According to r2SCAN, Al2ScCNO (R-3m) has a volume of 11 Å³/atom. According to r2SCAN+D3(BJ), Bi2CuAuO2S2 (P-4m2) has a volume of 17 Å³/atom.